Computed values

Q: What does r2SCAN give for cubic LaYPdCu (F4̄3m)?
A: The volume is 22.9 Å³/atom.

Task: estimate the r2SCAN result for rhombohedral Sc₈Ge₃SiTe₄ (R3̄m).
Answer: volume 23.3 Å³/atom

Q: What does r2SCAN give for ZrPd12Bi3 (P4/mmm)?
A: The volume is 16.9 Å³/atom.

Task: estimate the r2SCAN+rVV10 result for monoclinic Ni₂CoS₆ (C2/m).
Answer: volume 16.4 Å³/atom